Calculated properties

At the r2SCAN level, a boron atom occupying a magnesium lattice site next to a scandium atom occupying a magnesium lattice site in periclase (magnesia) (charge +2, atom: Sc with 6 O at 2.05 to 2.17 Å, part of the defect) shows a Bader charge of Sc (ground state) of 2.02 e.
At the r2SCAN level, a scandium atom occupying a hafnium lattice site next to a titanium atom occupying a hafnium lattice site in HZO in Pc, no. 7 (polar orthorhombic phase, Hf and Zr in alternate (001) planes, charge -1, atom: Sc with 7 O at 2.05 to 2.34 Å, part of the defect) shows a Bader charge of Sc (ground state) of 2.12 e.
According to r2SCAN, vacancy-mediated scandium diffusion in ruthenium metal in P63/mmc, no. 194 (on Ru's site, paired with a vacancy of Ru) has a Bader charge of Sc (at the transition state) of 1.51 e, a magnetic moment of Sc (at the transition state) of 0 μB, a relaxation volume (at the transition state) of 3.2 Å³ and a shortest Sc-Ru distance (at the transition state) of 2.64 Å.
At the r2SCAN level, vacancy-mediated scandium diffusion in OsAl in Pm-3m, no. 221 (starting from Sc on Os's site and a vacancy of Os, whose lowest pair has Sc moved to Al's site) shows a Bader charge of Sc (in the lowest state) of 1.50 e, a magnetic moment of Sc (in the lowest state) of 0 μB, a relaxation volume (in the lowest state) of 7.3 Å³, a shortest Sc-Os distance (in the lowest state) of 2.63 Å and a shortest Sc-Al distance (in the lowest state) of 2.82 Å.
At the r2SCAN+rVV10 level, one Sc atom on free-standing monolayer 1H-MoSe2 with O in place of one Se of the upper face (where it lands from above) shows a Bader charge of Sc of 1.62 e, a Hirshfeld moment of Sc of 0.14 μB, a net spin moment of 1 μB, a shortest Sc-O distance of 2.00 Å, a shortest Sc-Se distance of 2.48 Å and a shortest Sc-Mo distance of 2.75 Å.
According to r2SCAN, (111) cleavage through a layer of substitutional Sc on Ir sites in iridium in Fm-3m, no. 225 (3.91 Sc per nm² or 1 per 4 primitive cells of the plane, neutral cell, cut between atomic planes 2.22 Å apart, with Sc on the relaxed surface after cleaving) has a Bader charge of Sc of 1.66 e, a shortest Sc-Ir distance of 2.75 Å and a height of Sc above the outermost host atom of 0.42 Å.
At the r2SCAN level, a nitrogen atom occupying an oxygen lattice site next to a zirconium atom occupying a scandium lattice site in bixbyite scandium(III) oxide (charge -2, on the Sc site with 6 O at 2.08 to 2.16 Å, atom: Sc with 5 O at 2.09 to 2.18 Å and 1 N at 2.10 Å, 2.1 Å from the defect) shows a Bader charge of Sc (ground state) of 2.02 e.
At the r2SCAN level, Sc on Ti's site in TiAl3 in I4/mmm shows a Bader charge of Sc of 1.24 e, a magnetic moment of Sc of 0 μB, a relaxation volume of 7.1 Å³ and a shortest Sc-Al distance of 2.76 Å.